Computed values

1. calcite-type FeCO₃, neutral missing O atom, 30-atom supercell, elemental reference states: DFT-PBEsol E_form 4.04 eV
2. W₂MoS₅Se (Cm), 2D sheet, 2 ML: PBE+D3(BJ) energy of cleavage 0.57 J/m^2